Calculated properties

crystal & system & method & electron affinity (EA) [eV] & experiment \\
\hline
chalcopyrite CdSiAs$_{2}$ & (110) slab, thickness t = 8.5 Å & r2SCAN & 4.32 & CdSiAs2 (chalcopyrite, I-42d): electron affinity = 3.85 eV \\